crystal  space group  theory  result
B2 OsTi  Pm3̄m  r2SCAN  modulus of rigidity 147 GPa; modulus of elasticity 372 GPa; Poisson coefficient 0.27; crystal density 13.5 g/cm^3; bulk modulus B 264 GPa; AU 0.14
monoclinic Li₂Mn(SO₄)₂·2H₂O  P2₁/c  r2SCAN+U+rVV10 shifted to the HSE06 gap  direct optical absorption onset E_onset at 1 μm⁻¹ 6.70 eV; calculated E_onset − Eg 0.54 eV; direct optical absorption onset E_onset at 10 μm⁻¹ 8.90 eV; direct-transition absorption coefficient α(589 nm) 0.00 per μm; theoretical maximum power conversion efficiency of a 0.5 μm thick solar cell from direct absorption 0.0 %
tetragonal Al₄GeRu₅  P4/mmm  r2SCAN  Ge 4p electron count per atom (filled states) 2.5; centre of gravity of the occupied Ge 4p states with respect to the Fermi energy -4.64 eV
tetragonal MgRhZn₂  P4/mmm  r2SCAN  wavelength at the reflectance minimum 450 nm; reflectivity at the dip 39 %
tetragonal Ga₂SbTe₄  P4/nnc  r2SCAN+rVV10  Ga 4s electron count per atom (filled states) 1.2; Ga 4s-band center vs. VBM (occupied states) -6.90 eV; Ga 4p electron count per atom (filled states) 1.9; Sb 5s electron count per atom (filled states) 1.9; Sb 5s-band center vs. VBM (occupied states) -8.62 eV; Sb 5p electron count per atom (filled states) 2.8
elpasolite cesium sodium scandium chloride  -  r2SCAN+rVV10  energy offset between the first and second valence bands 0.00 eV
TlSbCl4  P21/c  r2SCAN+rVV10  average volume of thallium atoms by Bader partitioning 30.0 Å³; average volume of antimony atoms by Bader partitioning 22.4 Å³; average volume of chlorine atoms by Bader partitioning 29.1 Å³
Cs2Rb6KF  P1  r2SCAN  cell volume per atom 82.4 A^3/atom
rhombohedral ClOPa  R3̄m  r2SCAN+rVV10  spacing between the uppermost valence band and the next one of like spin 0.03 eV
tetragonal BiIn₂Pd₅  I4/mmm  r2SCAN  crystal density 11.5 g/cm^3
orthorhombic FeNiPd₄  Cmmm  r2SCAN  net magnetization 0.78 T; spin polarization P at the Fermi energy -62 %
Y6BiSb5  C2/m  r2SCAN+rVV10  PDOS(EF) of yttrium 4d orbitals per eV per atom of Y 0.14; PDOS(EF) of bismuth 6s orbitals per eV per atom of Bi 0.00; PDOS(EF) of bismuth 6p orbitals per eV per atom of Bi 0.10; PDOS(EF) of antimony 5s orbitals per eV per atom of Sb 0.00; PDOS(EF) of antimony 5p orbitals per eV per atom of Sb 0.084
tetragonal Co₂MnSi  P4/mmm  r2SCAN  real permittivity ε′ at 633 nm 12; optical dielectric constant (imaginary part, 633 nm) 15
Rb3SrCd2F9  P-3m1  r2SCAN  energy above the hull (EAH) 30 meV per atom; cohesion energy 3.95 eV/atom; crystal density 4.44 g/cm^3
Zr4In2BN  P-3m1  r2SCAN  average interband dielectric loss factor ε″ over the 800–2500 nm band 29
rhombohedral AgMg₆Pt  R3̄m  r2SCAN  CIE 1976 lightness 88; CIELAB a* (+ red, − green) -5; CIE b* 0.00; CIELAB chroma 5
LaPoF  P63/mmc  HSE06  calculated lowest direct bandgap 1.29 eV; bandgap calculated with spin–orbit coupling (SOC) 0.52 eV; calculated smallest direct gap including spin–orbit coupling (SOC) 0.52 eV
orthorhombic Mg₆Sr₃Zn₅  Pmmn  r2SCAN  electronic density of states at the Fermi level N(EF) 0.50 per eV per atom
orthorhombic Er₆Ni₂Sn  Immm  r2SCAN  ρλ product along the least favorable axis 39.4 ×10⁻¹⁶ Ω m²
monoclinic Au₄Pd₃Zn  C2/m  r2SCAN  Vzz(Zn) 2.14 ×10²¹ V/m²; EFG asymmetry parameter η at the Zn site 0.62; abs(CQ) for Zn 6.30 MHz; max. NQR freq. (Zn) 1.77 MHz
tetragonal Ag₃Ga₅Sr₂  P4̄m2  r2SCAN  average volume of strontium atoms by Bader partitioning 19.7 Å³; average volume of silver atoms by Bader partitioning 23.9 Å³; average volume of gallium atoms by Bader partitioning 21.4 Å³
Y2RuIrGa  Imm2  r2SCAN  Im ε_inter at ħω = 0.5 eV 54; Im ε_inter at ħω = 0.75 eV 49; Im ε_inter at ħω = 1 eV 35; Im ε_inter at ħω = 1.25 eV 27; Im ε_inter at ħω = 1.5 eV 20; Im ε_inter at ħω = 2 eV 15
trigonal BiPtTe  P3m1  r2SCAN+rVV10  Vzz(Bi) 16.5 ×10²¹ V/m²; EFG asymmetry parameter η at the Bi site 0.00; abs(CQ) for Bi 168 MHz; max. NQR freq. (Bi) 28.0 MHz; Vzz(Te) 1.26 ×10²¹ V/m²; EFG asymmetry parameter η at the Te site 0.00
orthorhombic AuBaMg₂  Cmcm  r2SCAN  small-sphere absorption in water over the 400–700 nm range 21 μm²/μm³; small-sphere absorption in water over the 700–1350 nm range 6.9 μm²/μm³
monoclinic As₄NiPd₃Ti₂Zr  Pm  r2SCAN  E_f -0.78 eV/atom
tetragonal Cl₆Cs₂MnRb  I4/mmm  r2SCAN+U+rVV10  average volume of cesium atoms by Bader partitioning 41.2 Å³; average volume of rubidium atoms by Bader partitioning 24.8 Å³; average volume of manganese atoms by Bader partitioning 9.3 Å³; average volume of chlorine atoms by Bader partitioning 33.6 Å³
rhombohedral CoLa₆PtRh₂  R3  r2SCAN  R at λ = 450 nm 50 %; R at λ = 550 nm 51 %; R at λ = 633 nm 52 %; R at λ = 650 nm 53 %
tetragonal CdMg₆O₈Zn  P4/mmm  r2SCAN  band gap pressure coefficient 19.5 meV/GPa; calculated band-gap deformation potential dE_g/d ln V -3.24 eV; bulk modulus B 166 GPa
orthorhombic Al₃Nb₁₂Ta  Pmmm  r2SCAN  Ta 5d electron count per atom (filled states) 3.9; centre of gravity of the occupied Ta 5d states with respect to the Fermi energy -1.83 eV; Nb 4d electron count per atom (filled states) 4.3; centre of gravity of the occupied Nb 4d states with respect to the Fermi energy -1.81 eV; Al 3p electron count per atom (filled states) 2.3; centre of gravity of the occupied Al 3p states with respect to the Fermi energy -2.41 eV
monoclinic EuI₄La  C2/c  r2SCAN+rVV10  calculated bandgap 0.42 eV
orthorhombic MgO₄PtZn  Imma  GW (G₀W₀@r2SCAN)  calculated bandgap 3.02 eV
AgIBr  P-1  r2SCAN+rVV10  ratio of bulk to shear moduli (K/G) 3.63; longitudinal sound velocity 2.18 km/s; speed of sound (transverse waves) 0.98 km/s; Debye sound velocity vD 1.10 km/s; Debye temperature (ΘD) 105 K; κ_min 0.24 W/(m K)